Relaxed structures from a DFT study of Mg on Si's site in SiC (P63mc)

They can include metastable forms and reference structures, such as a clean host or a free molecule. Learned potentials proposed many of the starting structures, and made any amorphous part.

A periodic cell (C48MgSi47, charge +1, atomic moments summing to 1.7 μB), relaxed in r2SCAN:
96
Lattice="0 0 10.0772 9.2335 5.3309 0 0 10.6619 0" pbc="T T T"
C 1.735 2.778 1.808
C 7.508 8.104 1.812
C 0 10.447 1.812
C 3.093 5.343 1.881
C 6.157 5.331 1.888
C 1.539 7.975 1.882
C 4.588 8.005 1.882
C 3.076 10.661 1.886
C 6.136 10.673 1.881
C 9.232 10.661 1.887
C 4.632 13.333 1.881
C 7.687 13.297 1.883
Si 4.621 4.445 2.524
Si 1.548 4.479 2.53
Si 3.077 7.11 2.526
Si 6.121 7.105 2.524
Mg 9.23 7.106 2.514
Si 1.56 9.751 2.527
Si 4.612 9.773 2.521
Si 7.685 9.803 2.526
Si 3.114 12.427 2.53
Si 6.157 12.436 2.526
Si 9.23 12.435 2.522
Si 7.675 15.075 2.524
C 1.541 4.447 4.417
C 4.617 4.442 4.413
C 0.001 7.107 4.413
C 3.076 7.109 4.412
C 6.149 7.108 4.414
C 1.541 9.77 4.416
C 4.616 9.774 4.413
C 7.693 9.777 4.415
C 3.083 12.438 4.417
C 6.156 12.437 4.412
C 7.692 15.098 4.414
C 0 1.777 4.636
Si 0 5.334 5.043
Si 3.083 5.335 5.04
Si 6.154 5.33 5.041
Si 1.539 7.992 5.04
Si 4.611 7.999 5.04
Si 3.081 10.659 5.043
Si 6.152 10.664 5.04
Si 4.624 13.329 5.04
Si 7.694 13.321 5.04
Si 1.565 2.68 5.058
Si 7.668 8.011 5.055
Si 0 10.631 5.056
C 1.547 2.67 6.949
C 0.001 5.33 6.927
C 3.081 5.333 6.923
C 6.155 5.33 6.926
C 1.54 7.992 6.924
C 4.611 7.998 6.923
C 7.687 8 6.948
C 0 10.652 6.948
C 3.078 10.662 6.927
C 6.153 10.664 6.924
C 4.621 13.328 6.923
C 7.693 13.322 6.923
Si 0 3.559 7.558
Si 3.093 3.562 7.552
Si 1.542 6.218 7.555
Si 4.618 6.222 7.555
Si 7.689 6.216 7.558
Si -0.001 8.868 7.552
Si 3.075 8.885 7.555
Si 6.141 8.892 7.551
Si 1.544 11.547 7.558
Si 7.694 11.547 7.555
Si 4.617 11.553 7.555
Si 6.16 14.214 7.555
C 3.099 3.566 9.441
C 4.621 6.224 9.45
C 0 8.86 9.439
C 3.071 8.888 9.45
C 6.134 8.897 9.438
C 7.695 11.543 9.45
C 4.614 11.555 9.45
C 1.542 6.214 9.45
C 7.692 6.218 9.454
C 9.232 8.887 9.453
C 1.54 11.548 9.453
C 6.162 14.216 9.45
Si 1.548 2.671 10.035
Si 7.681 8.003 10.044
Si -0.001 10.647 10.044
Si 0.002 5.333 10.074
Si 3.083 5.337 10.072
Si 6.153 5.329 10.075
Si 1.542 7.989 10.071
Si 4.606 7.999 10.072
Si 3.08 10.662 10.074
Si 6.151 10.668 10.071
Si 4.625 13.328 10.072
Si 7.692 13.316 10.072

A periodic cell (C92MgSi91, charge -2), relaxed in r2SCAN:
184
Lattice="1.5389 7.9964 10.0772 10.7724 7.9964 0 -9.2335 10.6619 0" pbc="T T T"
Si -3.085 5.342 0
Si 3.084 5.343 0.001
Si -1.54 7.995 -0.001
Si 1.534 7.997 0
Si 4.604 8.001 0.001
Si -3.067 10.659 0.001
Si 3.08 10.662 -0.001
Si -1.544 13.313 0
Si 4.624 13.317 0.001
C 1.538 2.667 1.888
C -0.001 5.332 1.887
C 3.078 5.335 1.891
C -4.619 7.997 1.888
C -1.54 7.997 1.888
C 1.537 7.999 1.888
C 4.615 7.996 1.891
C 7.694 7.992 1.886
C -6.155 10.66 1.889
C -3.076 10.656 1.891
C 0.002 10.664 1.886
C 3.081 10.664 1.889
C 6.161 10.659 1.89
C 9.234 10.662 1.887
C -4.62 13.324 1.89
C -1.544 13.323 1.89
C 1.54 13.331 1.887
C 4.623 13.325 1.891
C 7.695 13.331 1.89
C -3.079 15.99 1.887
C -0.003 15.991 1.886
C 3.079 15.993 1.887
C 1.539 18.658 2.071
Si -1.539 4.434 2.517
Si 1.538 4.435 2.518
Si -3.081 7.109 2.519
Si 0 7.107 2.521
Si 3.076 7.109 2.522
Si 6.163 7.108 2.515
Si -4.625 9.776 2.519
Si -1.537 9.774 2.52
Si 1.54 9.776 2.519
Si 4.621 9.773 2.519
Si 7.705 9.765 2.516
Si 10.773 9.752 2.533
Si -6.166 12.433 2.517
Si -3.081 12.435 2.519
Si 0.001 12.444 2.515
Si 3.078 12.444 2.515
Si 6.159 12.435 2.519
Si -4.617 15.101 2.516
Si -1.533 15.107 2.515
Si 1.538 15.116 2.514
Si 4.61 15.109 2.517
Si 0.018 17.778 2.532
Si 3.059 17.78 2.533
C 1.54 4.447 4.414
C 0 7.11 4.413
C 3.076 7.11 4.413
C -4.612 9.772 4.418
C -1.537 9.773 4.412
C 1.54 9.775 4.411
C 4.617 9.774 4.412
C 7.694 9.769 4.418
C -6.157 12.438 4.42
C -3.077 12.436 4.415
C 0 12.444 4.407
C 3.078 12.444 4.408
C 6.155 12.436 4.415
C 9.227 12.44 4.412
C -4.615 15.101 4.41
C -1.542 15.101 4.413
C 1.538 15.108 4.416
C 4.618 15.102 4.415
C 7.691 15.103 4.411
C -3.08 17.766 4.41
C -0.018 17.758 4.439
C 3.097 17.759 4.441
C 1.538 20.457 4.442
Si -0.005 5.331 5.037
Si -1.542 7.994 5.037
Si 4.619 7.994 5.037
Si -3.075 10.659 5.041
Si 0.002 10.667 5.036
Si 3.077 10.667 5.037
Si 6.157 10.658 5.042
Si 9.232 10.664 5.046
Si -4.617 13.325 5.039
Si -1.539 13.328 5.039
Si 1.539 13.332 5.036
Si 4.617 13.328 5.039
Si 7.693 13.327 5.04
Si -6.152 15.993 5.037
Si -3.078 15.991 5.038
Si -0.005 15.992 5.044
Si 3.081 15.993 5.044
Si 6.154 15.992 5.04
Si -1.541 18.652 5.045
Si 1.538 18.658 5.024
Si 4.619 18.654 5.046
Si 3.075 21.329 5.047
Si 1.539 7.998 5.059
C 1.538 7.995 6.941
C -3.074 10.66 6.93
C 0.001 10.671 6.909
C 3.077 10.674 6.91
C 6.153 10.662 6.931
C -4.613 13.325 6.928
C -1.54 13.329 6.926
C 1.539 13.33 6.925
C 4.617 13.33 6.927
C 7.69 13.325 6.928
C 10.762 13.319 6.911
C -6.146 15.987 6.912
C -3.076 15.992 6.927
C 0 15.989 6.933
C 3.077 15.991 6.933
C 6.153 15.995 6.927
C 9.224 15.985 6.91
C -4.61 18.654 6.912
C -1.541 18.659 6.933
C 1.542 18.66 6.927
C 4.622 18.662 6.935
C -0.006 21.322 6.933
C 3.083 21.327 6.935
Si -0.02 8.896 7.575
Si 3.096 8.898 7.576
Si 1.538 11.546 7.555
Si 7.692 11.548 7.564
Si -1.533 11.551 7.564
Si 4.612 11.552 7.565
Si -3.078 14.218 7.559
Si 0 14.214 7.558
Si 3.077 14.215 7.558
Si 6.155 14.219 7.559
Si 9.237 14.215 7.557
Si -7.696 16.856 7.575
Si -4.621 16.885 7.556
Si -1.54 16.882 7.558
Si 1.537 16.885 7.555
Si 4.615 16.883 7.559
Si 7.697 16.877 7.564
Si -3.08 19.544 7.566
Si 0.001 19.544 7.559
Si 3.079 19.549 7.56
Si 6.162 19.546 7.564
Si 1.536 22.211 7.567
Si 4.622 22.215 7.567
C 3.247 8.985 9.383
C 1.538 11.553 9.448
C 9.234 14.214 9.45
C -4.617 16.884 9.45
C 10.601 16.98 9.381
C 3.077 24.68 9.383
C -1.553 11.585 9.456
C 4.631 11.586 9.457
C -3.08 14.226 9.454
C 0 14.218 9.452
C 3.076 14.221 9.453
C 6.158 14.226 9.454
C -1.538 16.877 9.453
C 1.536 16.88 9.451
C 4.604 16.883 9.453
C 7.659 16.877 9.457
C -3.041 19.543 9.458
C 0.006 19.534 9.454
C 3.082 19.543 9.454
C 6.162 19.539 9.456
C -1.539 22.211 9.456
C 1.519 22.179 9.458
C 4.641 22.183 9.458
Mg 1.539 7.996 10.05
Si -0.019 10.652 10.06
Si 3.096 10.654 10.061
Si 1.538 13.32 10.074
Si 7.701 13.331 10.073
Si -3.088 16.001 10.074
Si 9.233 16.012 10.059
Si -4.617 18.682 10.062
Si 1.544 18.657 10.074
Si 7.7 18.654 10.075
Si -3.079 21.323 10.075
Si 3.08 21.324 10.072
Si 1.557 23.974 10.06
Si 4.599 23.978 10.06

A periodic cell (C48MgSi47, net moment 2 μB), relaxed in HSE06:
96
Lattice="0 0 10.0772 9.2335 5.3309 0 0 10.6619 0" pbc="T T T"
Si 3.083 5.337 0.005
Si 6.119 5.325 0.003
Si 1.562 7.986 0.003
Si 7.698 8.025 0.003
Si 6.162 10.662 0.005
Si 7.675 13.296 0.002
C 1.542 2.669 1.883
C 4.614 2.664 1.885
C 0.002 5.332 1.885
C 3.076 5.334 1.89
C 6.146 5.329 1.892
C 1.542 7.995 1.89
C 4.618 7.997 1.886
C 7.695 8.001 1.89
C 3.082 10.663 1.883
C 6.157 10.659 1.89
C 7.688 13.319 1.891
C 9.221 5.323 2.115
Si 0.003 1.806 2.532
Si 3.075 1.775 2.517
Si 1.539 4.444 2.517
Si 4.607 4.437 2.52
Si 7.661 4.423 2.542
Si 3.082 7.106 2.521
Si 6.153 7.108 2.518
Si 1.565 9.761 2.533
Si 4.617 9.773 2.517
Si 7.694 9.779 2.52
Si 6.146 12.433 2.519
Si 9.232 12.437 2.518
C -0.001 1.786 4.433
C 3.075 1.776 4.411
C 1.538 4.447 4.409
C 4.608 4.438 4.41
C 7.679 4.434 4.439
C 3.082 7.106 4.411
C 6.155 7.107 4.412
C 1.547 9.769 4.434
C 4.62 9.771 4.408
C 7.695 9.778 4.411
C 6.147 12.434 4.41
C 9.232 12.439 4.412
Si 1.544 2.674 5.039
Si 4.612 2.662 5.038
Si 0.002 5.332 5.038
Si 3.076 5.332 5.037
Si 6.141 5.329 5.036
Si 9.232 5.33 5.042
Si 1.543 7.989 5.036
Si 4.618 7.998 5.038
Si 7.691 8.004 5.035
Si 3.088 10.662 5.039
Si 6.155 10.66 5.036
Si 7.686 13.316 5.037
C 0.004 0.003 6.946
C 1.541 2.678 6.914
C 4.612 2.664 6.926
C 0.002 5.333 6.925
C 3.078 5.333 6.922
C 6.141 5.325 6.916
C 1.546 7.993 6.918
C 4.619 7.997 6.925
C 7.695 8.005 6.917
C 3.089 10.658 6.915
C 6.158 10.661 6.921
C 7.682 13.319 6.917
Si 7.673 6.226 7.534
Si 9.227 14.194 7.539
Si 1.571 0.907 7.568
Si 0.005 3.554 7.554
Si 3.079 3.559 7.561
Si 6.151 3.551 7.553
Si 1.542 6.219 7.556
Si 4.611 6.223 7.558
Si 3.08 8.889 7.555
Si 6.156 8.888 7.556
Si 4.622 11.548 7.56
Si 7.695 11.545 7.558
C 1.709 0.988 9.389
C 0.011 3.554 9.45
C 1.547 6.21 9.45
C 7.494 6.323 9.384
C 6.149 8.896 9.45
C 9.222 13.996 9.387
C 6.155 14.214 9.449
C 3.098 3.589 9.453
C 4.593 6.232 9.452
C 3.083 8.894 9.45
C 4.655 11.55 9.453
C 7.692 11.521 9.452
Mg 0.033 10.679 10.021
Si 1.574 2.67 10.059
Si 4.616 2.665 10.072
Si 0.005 5.328 10.073
Si 4.616 8.003 10.074
Si 3.098 10.689 10.059

A periodic cell (C48MgSi47, charge -1, net moment 1 μB), relaxed in HSE06:
96
Lattice="0 0 10.0772 9.2335 5.3309 0 0 10.6619 0" pbc="T T T"
Si 3.086 5.329 0.007
Si 6.125 5.309 0.014
Si 4.609 8 0
Si 7.705 8.037 0.018
Si 6.162 10.659 0.008
C 1.54 2.67 1.891
C 0.002 5.334 1.888
C 3.08 5.333 1.894
C 6.152 5.329 1.897
C 1.538 8.001 1.886
C 4.617 7.997 1.888
C 7.697 8.003 1.899
C 3.073 10.663 1.889
C 6.154 10.659 1.894
C 4.615 13.325 1.888
C 7.691 13.326 1.887
C 9.219 5.343 2.067
Si 0.003 1.764 2.543
Si 3.07 1.774 2.517
Si 1.538 4.442 2.517
Si 4.614 4.438 2.522
Si 3.072 7.113 2.516
Si 6.155 7.108 2.518
Si 1.516 9.786 2.532
Si 4.608 9.775 2.516
Si 7.696 9.78 2.523
Si 6.155 12.44 2.516
Si 9.232 12.447 2.514
Si 7.708 15.108 2.539
C 0 1.802 4.441
C 3.072 1.776 4.415
C 4.608 4.438 4.413
C 7.674 4.431 4.439
C 1.538 4.452 4.411
C 3.083 7.107 4.41
C 6.159 7.106 4.415
C 1.552 9.766 4.435
C 4.619 9.77 4.41
C 7.695 9.783 4.415
C 6.146 12.434 4.41
C 9.232 12.444 4.412
Si 1.538 2.678 5.043
Si 4.61 2.661 5.04
Si 0.002 5.34 5.039
Si 3.077 5.334 5.037
Si 6.148 5.323 5.036
Si 9.232 5.333 5.034
Si 1.546 7.997 5.038
Si 4.619 7.996 5.037
Si 7.698 8.008 5.038
Si 3.081 10.657 5.041
Si 6.153 10.662 5.038
Si 7.683 13.323 5.039
C 1.543 2.682 6.917
C 4.614 2.663 6.93
C 0.001 5.336 6.929
C 3.078 5.333 6.926
C 6.141 5.326 6.916
C 1.546 7.99 6.913
C 4.618 7.996 6.928
C 7.692 8.01 6.919
C 0.005 10.658 6.94
C 3.089 10.658 6.916
C 6.157 10.661 6.926
C 7.683 13.317 6.913
Si 7.682 6.224 7.516
Si 1.565 0.908 7.568
Si 0.007 3.557 7.556
Si 3.079 3.558 7.567
Si 1.542 6.225 7.566
Si 4.614 6.22 7.559
Si 3.073 8.887 7.556
Si 6.155 8.887 7.558
Si 4.618 11.546 7.565
Si 7.695 11.551 7.568
Si 6.158 14.21 7.555
Si 9.229 14.187 7.566
C 1.703 0.996 9.38
C 7.478 6.344 9.366
C 9.221 14.036 9.38
C 0.012 3.559 9.453
C 3.103 3.581 9.46
C 1.562 6.201 9.458
C 4.604 6.227 9.455
C 3.077 8.887 9.45
C 6.146 8.89 9.455
C 4.647 11.542 9.458
C 7.684 11.518 9.46
C 6.159 14.207 9.451
Si 1.571 2.666 10.065
Si 0.007 5.336 10.074
Si 1.524 7.988 10.062
Mg 0.049 10.647 10.073
Si 3.08 10.683 10.063
Si 4.62 13.321 10.074
Si 7.712 13.306 10.063

A periodic cell (C48MgSi47, charge -2), relaxed in HSE06 with forces of up to 0.10 eV/Å left:
96
Lattice="0 0 10.0772 9.2335 5.3309 0 0 10.6619 0" pbc="T T T"
Si 3.079 5.332 0.002
Si 6.157 10.662 0.002
C 1.537 2.666 1.886
C 4.616 2.665 1.885
C 0 5.331 1.886
C 3.077 5.331 1.892
C 6.154 5.33 1.886
C 1.54 7.996 1.885
C 4.617 7.997 1.886
C 7.695 7.998 1.885
C 3.077 10.66 1.886
C 6.155 10.661 1.892
C 7.692 13.328 1.886
C 9.232 5.331 2.065
Si 3.071 1.773 2.512
Si 1.537 4.438 2.513
Si 4.619 4.443 2.513
Si 7.709 4.452 2.531
Si 3.074 7.11 2.512
Si 6.16 7.105 2.512
Si 9.231 7.089 2.532
Si 1.52 9.782 2.531
Si 4.612 9.774 2.513
Si 7.694 9.769 2.513
Si 6.157 12.441 2.513
Si 9.232 12.445 2.512
C 3.073 1.775 4.413
C 1.538 4.45 4.408
C 4.61 4.438 4.408
C 7.674 4.431 4.436
C -0.001 7.112 4.412
C 3.085 7.105 4.408
C 6.159 7.106 4.412
C 9.232 7.13 4.436
C 1.557 9.762 4.435
C 4.622 9.769 4.408
C 7.695 9.781 4.409
C 6.148 12.436 4.408
Si -0.001 0 5.039
Si 1.535 2.674 5.042
Si 4.612 2.663 5.039
Si 0.001 5.337 5.039
Si 3.079 5.332 5.037
Si 6.15 5.324 5.042
Si 1.548 7.995 5.042
Si 4.622 7.994 5.039
Si 7.698 8.005 5.043
Si 3.083 10.654 5.042
Si 6.156 10.662 5.037
Si 7.686 13.326 5.042
C 0 0 6.935
C 1.541 2.678 6.916
C 4.614 2.664 6.928
C 0.001 5.335 6.927
C 3.079 5.33 6.923
C 6.143 5.327 6.915
C 1.549 7.987 6.915
C 4.62 7.995 6.927
C 7.691 8.01 6.916
C 3.09 10.657 6.915
C 6.156 10.663 6.923
C 7.685 13.319 6.915
Si 1.558 0.899 7.57
Si 0 3.552 7.558
Si 3.077 3.555 7.569
Si 6.159 3.556 7.558
Si 1.543 6.22 7.569
Si 4.617 6.218 7.569
Si 7.678 6.231 7.57
Si 0.001 8.864 7.57
Si 3.076 8.886 7.558
Si 6.158 8.887 7.568
Si 4.618 11.548 7.569
Si 7.694 11.552 7.569
C 1.708 0.986 9.382
C 7.53 6.317 9.382
C 0.003 8.694 9.382
C 0 3.551 9.451
C 3.098 3.58 9.46
C 6.161 3.557 9.451
C 1.554 6.189 9.46
C 4.587 6.224 9.46
C 3.076 8.887 9.451
C 6.136 8.913 9.459
C 7.684 11.523 9.46
C 4.651 11.554 9.46
Mg 0.002 0.002 10.051
Si 1.559 2.658 10.059
Si 4.622 2.669 10.069
Si 0 5.325 10.069
Si 6.154 5.353 10.059
Si 1.523 7.982 10.058
Si 4.611 8 10.069
Si 7.674 7.99 10.058
Si 3.082 10.684 10.059
Si 7.713 13.315 10.059

A periodic cell (C48MgSi47, charge -1, net moment 1 μB), relaxed in HSE06:
96
Lattice="0 0 10.0772 9.2335 5.3309 0 0 10.6619 0" pbc="T T T"
Si 1.536 2.709 0.017
Si 3.071 5.33 0.004
Si 3.113 10.636 0.018
Si 6.152 10.657 0.004
C 1.535 2.67 1.898
C 4.615 2.665 1.887
C 3.076 5.33 1.892
C 6.157 5.33 1.884
C 1.539 7.996 1.888
C 4.617 7.994 1.888
C 7.694 7.998 1.888
C 3.079 10.656 1.898
C 6.154 10.662 1.892
C 9.231 10.664 1.888
C 7.695 13.33 1.885
C 0.013 0.008 2.06
Si 3.074 1.775 2.517
Si 1.535 4.447 2.522
Si 4.619 4.444 2.514
Si 7.711 4.453 2.529
Si 3.074 7.11 2.516
Si 6.159 7.104 2.515
Si 9.228 7.092 2.542
Si 1.522 9.777 2.543
Si 4.619 9.769 2.522
Si 7.694 9.77 2.516
Si 6.158 12.442 2.514
Si 9.231 12.445 2.515
C 3.072 1.774 4.414
C 4.609 4.438 4.408
C 7.676 4.433 4.433
C 1.536 4.451 4.415
C 3.082 7.105 4.41
C 6.157 7.106 4.412
C 9.23 7.128 4.442
C 1.554 9.761 4.442
C 4.623 9.768 4.415
C 7.694 9.78 4.41
C 6.148 12.436 4.408
C 9.232 12.442 4.413
Si 1.534 2.675 5.035
Si 4.614 2.664 5.035
Si 3.079 5.333 5.036
Si 6.148 5.325 5.038
Si 9.23 5.329 5.036
Si 1.546 7.991 5.043
Si 4.62 7.99 5.039
Si 7.693 8.006 5.042
Si 3.083 10.653 5.035
Si 6.157 10.663 5.036
Si 9.23 10.669 5.039
Si 7.686 13.325 5.039
C 1.538 2.68 6.918
C 4.615 2.665 6.924
C 3.076 5.327 6.923
C 6.141 5.326 6.913
C 9.222 5.325 6.944
C 1.548 7.983 6.916
C 4.617 7.994 6.928
C 7.687 8.011 6.915
C 3.09 10.655 6.918
C 6.151 10.662 6.923
C 9.231 10.663 6.928
C 7.683 13.318 6.914
Si 1.548 0.894 7.512
Si 3.08 3.555 7.557
Si 6.16 3.556 7.556
Si 1.539 6.215 7.565
Si 4.614 6.216 7.563
Si 7.664 6.238 7.567
Si 0.001 8.85 7.567
Si 3.075 8.877 7.556
Si 6.152 8.888 7.565
Si 9.225 8.886 7.556
Si 7.69 11.55 7.563
Si 4.619 11.552 7.557
C 1.762 1.018 9.365
C 6.16 3.557 9.45
C 7.536 6.324 9.379
C 0.011 8.694 9.379
C 3.092 3.562 9.453
C 1.548 6.182 9.457
C 4.582 6.216 9.456
C 3.072 8.874 9.451
C 6.128 8.912 9.457
C 9.221 8.884 9.451
C 7.674 11.523 9.455
C 4.628 11.56 9.453
Si 4.624 2.671 10.076
Si 6.152 5.352 10.06
Si 1.52 7.969 10.064
Si 4.611 7.99 10.073
Si 7.662 7.993 10.064
Si 9.225 10.66 10.073
Si 7.711 13.315 10.06
Mg 9.197 15.97 10.06

A periodic cell (C48MgSi47, charge +2), relaxed in HSE06 with forces of up to 0.14 eV/Å left:
96
Lattice="0 0 10.0772 9.2335 5.3309 0 0 10.6619 0" pbc="T T T"
Si 4.621 2.674 0.006
Si 0.007 5.344 0.006
Si 3.092 5.346 0.018
Si 6.12 5.325 0.016
Si 1.578 8.007 0.019
Si 4.626 8.006 0.006
Si 7.717 8.037 0.019
Si 6.17 10.674 0.017
Si 7.672 13.305 0.013
C 1.553 2.688 1.893
C 4.616 2.673 1.888
C 0.006 5.347 1.888
C 3.081 5.345 1.891
C 6.146 5.337 1.896
C 1.549 8.004 1.898
C 4.625 8.006 1.888
C 7.698 8.015 1.899
C 3.096 10.674 1.893
C 6.162 10.671 1.891
C 7.69 13.328 1.894
C 0.006 0.014 2.181
Si 0.013 1.841 2.532
Si 3.083 1.789 2.525
Si 4.606 4.444 2.528
Si 7.653 4.427 2.537
Si 1.542 4.465 2.526
Si 0.002 7.118 2.524
Si 3.092 7.114 2.528
Si 6.158 7.117 2.523
Si 1.592 9.767 2.532
Si 4.631 9.778 2.526
Si 7.699 9.797 2.528
Si 6.146 12.443 2.527
C 3.078 1.785 4.418
C 4.608 4.445 4.412
C 7.689 4.447 4.443
C 1.537 4.455 4.414
C 3.083 7.111 4.413
C 6.153 7.116 4.413
C 4.62 9.778 4.414
C 7.693 9.789 4.413
C 6.147 12.443 4.412
C 9.232 12.445 4.414
C 0.002 1.789 4.453
C 1.542 9.781 4.453
Si 1.554 2.685 5.038
Si 4.615 2.672 5.043
Si -0.001 5.338 5.04
Si 3.075 5.337 5.038
Si 6.134 5.34 5.031
Si 1.543 7.987 5.032
Si 4.614 8.005 5.039
Si 7.681 8.017 5.031
Si 3.094 10.677 5.038
Si 6.153 10.669 5.038
Si 7.684 13.316 5.032
Si 9.231 5.338 5.05
C 1.533 2.677 6.93
C 4.609 2.669 6.93
C 3.072 5.337 6.923
C 6.135 5.327 6.913
C 1.545 7.998 6.917
C 4.614 8.001 6.925
C 7.692 8.012 6.917
C 3.077 10.662 6.931
C 6.151 10.666 6.923
C 9.229 10.67 6.926
C 7.674 13.323 6.912
C 9.23 5.336 6.963
Si 7.649 6.234 7.534
Si 9.215 14.18 7.537
Si 1.552 0.906 7.565
Si 3.077 3.565 7.561
Si 6.144 3.554 7.551
Si 1.532 6.221 7.551
Si 4.601 6.228 7.552
Si 3.076 8.89 7.555
Si 6.145 8.892 7.55
Si 9.23 8.895 7.553
Si 7.687 11.544 7.553
Si 4.617 11.555 7.561
C 1.719 1 9.411
C 6.152 3.557 9.447
C 1.538 6.227 9.444
C 4.59 6.244 9.446
C 7.474 6.338 9.387
C 6.151 8.894 9.443
C 7.692 11.522 9.447
C 9.219 13.981 9.386
C 0.013 3.564 9.451
C 3.097 3.598 9.454
C 3.087 8.901 9.453
C 4.652 11.555 9.454
Mg 0.021 0.015 10.024
Si 1.576 2.697 10.075
Si 3.117 10.685 10.076

A periodic cell (C48MgSi47, charge +2, net moment 2 μB), relaxed in HSE06:
96
Lattice="0 0 10.0772 9.2335 5.3309 0 0 10.6619 0" pbc="T T T"
Si 1.548 2.723 0.023
Si 4.613 2.671 0.007
Si 0.005 5.349 0.006
Si 3.082 5.346 0.013
Si 6.119 5.327 0.017
Si 1.58 7.985 0.022
Si 4.628 8.003 0.006
Si 7.698 8.047 0.021
Si 3.125 10.65 0.024
Si 6.164 10.667 0.013
Si 7.667 13.307 0.017
C 1.539 2.682 1.898
C 4.614 2.671 1.889
C 0.001 5.345 1.888
C 3.077 5.341 1.892
C 6.148 5.336 1.895
C 1.548 8.001 1.898
C 4.623 8.001 1.889
C 7.696 8.013 1.898
C 3.086 10.664 1.899
C 6.157 10.668 1.891
C 7.689 13.33 1.894
C 9.232 5.338 2.095
Si 0.002 1.816 2.543
Si 3.079 1.785 2.524
Si 4.61 4.447 2.528
Si 7.668 4.436 2.542
Si 1.541 4.463 2.53
Si 0.003 7.118 2.526
Si 3.091 7.114 2.531
Si 6.159 7.117 2.527
Si 1.566 9.768 2.544
Si 4.629 9.776 2.53
Si 7.7 9.793 2.53
Si 6.15 12.443 2.528
C 3.071 1.781 4.414
C 4.608 4.445 4.413
C 7.682 4.444 4.434
C 1.536 4.461 4.415
C 3.086 7.113 4.416
C 6.161 7.112 4.416
C 9.231 7.125 4.436
C 1.545 9.776 4.436
C 4.624 9.774 4.415
C 7.696 9.79 4.415
C 6.146 12.443 4.413
C 9.232 12.454 4.415
Si 1.536 2.685 5.035
Si 4.606 2.668 5.042
Si 3.072 5.338 5.045
Si 6.138 5.333 5.04
Si 9.226 5.336 5.042
Si 1.543 7.995 5.04
Si 4.619 7.998 5.046
Si 7.687 8.015 5.04
Si 3.086 10.663 5.035
Si 6.152 10.667 5.044
Si 9.228 10.676 5.045
Si 7.68 13.325 5.039
C 1.538 2.686 6.914
C 4.613 2.671 6.928
C 0.002 5.344 6.93
C 3.078 5.338 6.928
C 6.146 5.332 6.919
C 1.552 8.003 6.918
C 4.622 8.004 6.931
C 7.7 8.016 6.918
C 3.088 10.662 6.914
C 6.156 10.67 6.928
C 7.684 13.33 6.918
C 0.002 0.009 6.96
Si 1.564 0.912 7.524
Si 7.663 6.242 7.533
Si 9.229 14.191 7.531
Si 3.074 3.563 7.557
Si 6.147 3.557 7.557
Si 1.538 6.227 7.558
Si 4.609 6.226 7.559
Si 3.082 8.89 7.56
Si 6.155 8.894 7.558
Si 9.232 8.899 7.559
Si 4.615 11.555 7.557
Si 7.689 11.553 7.559
C 1.752 1.019 9.378
C 3.087 3.578 9.449
C 1.546 6.217 9.449
C 7.492 6.349 9.386
C 0.006 8.655 9.384
C 6.149 8.904 9.448
C 4.632 11.558 9.449
C 0.001 3.572 9.453
C 6.15 3.558 9.452
C 4.594 6.232 9.451
C 3.088 8.888 9.454
C 7.687 11.534 9.451
Mg 0.005 0.009 10.026

A periodic cell (C48MgSi47, charge +1, net moment 1 μB), relaxed in HSE06:
96
Lattice="0 0 10.0772 9.2335 5.3309 0 0 10.6619 0" pbc="T T T"
Si 1.551 2.694 0.013
Si 0.003 5.335 0.002
Si 3.076 5.329 0.009
Si 6.1 5.313 0.017
Si 1.578 7.975 0.013
Si 4.619 7.996 -0.001
Si 7.694 8.053 0.018
Si 3.115 10.659 0.006
Si 6.162 10.667 0.006
Si 4.616 13.324 0.002
Si 7.667 13.298 0.016
C 1.544 2.671 1.896
C 0.003 5.333 1.887
C 3.079 5.331 1.889
C 6.15 5.328 1.894
C 1.546 7.997 1.894
C 4.62 7.997 1.884
C 7.699 8.002 1.894
C 3.087 10.661 1.891
C 6.159 10.662 1.887
C 4.617 13.326 1.886
C 7.693 13.322 1.895
C 0.005 10.662 2.096
Si 0.006 1.807 2.54
Si 1.54 4.449 2.526
Si 4.607 4.436 2.524
Si 0.004 7.105 2.522
Si 3.085 7.103 2.522
Si 6.154 7.111 2.518
Si 1.568 9.762 2.541
Si 4.625 9.771 2.521
Si 7.695 9.783 2.523
Si 3.082 12.438 2.524
Si 6.148 12.433 2.524
Si 7.669 15.088 2.536
C 0.001 1.786 4.436
C 1.539 4.446 4.415
C 4.611 4.437 4.411
C 7.687 4.437 4.432
C 0.002 7.11 4.414
C 3.084 7.104 4.41
C 6.157 7.107 4.41
C 1.549 9.769 4.438
C 4.623 9.771 4.41
C 7.696 9.781 4.41
C 3.076 12.437 4.416
C 6.152 12.438 4.412
Si 0.001 0 5.036
Si 1.545 2.673 5.038
Si 0.002 5.333 5.037
Si 3.078 5.33 5.035
Si 6.143 5.329 5.027
Si 1.549 7.989 5.034
Si 4.619 7.997 5.034
Si 7.691 8.009 5.027
Si 3.091 10.66 5.036
Si 6.157 10.663 5.034
Si 4.615 13.324 5.038
Si 7.691 13.318 5.034
C 1.538 2.674 6.923
C 4.615 2.663 6.927
C 0.001 5.333 6.926
C 3.078 5.328 6.922
C 6.138 5.323 6.909
C 1.551 7.988 6.917
C 4.62 7.994 6.923
C 7.691 8.013 6.909
C 3.087 10.656 6.919
C 6.156 10.663 6.92
C 7.685 13.321 6.918
C 9.228 5.333 6.957
Si 6.152 3.551 7.549
Si 7.657 6.24 7.504
Si 0.004 8.854 7.521
Si 6.152 8.891 7.549
Si 1.565 11.559 7.538
Si 0 3.558 7.551
Si 3.081 3.555 7.556
Si 1.543 6.215 7.553
Si 4.609 6.22 7.55
Si 3.084 8.883 7.551
Si 4.622 11.549 7.554
Si 7.694 11.544 7.553
C 1.546 6.204 9.448
C 4.59 6.226 9.447
C 7.449 6.359 9.361
C 0.005 8.65 9.378
C 3.086 8.886 9.449
C 6.144 8.899 9.445
C 7.694 11.529 9.449
C 4.642 11.552 9.45
C 1.72 11.651 9.393
C 6.158 14.215 9.45
C 0.006 3.558 9.45
C 3.091 3.565 9.451
Mg 9.207 5.346 10.022
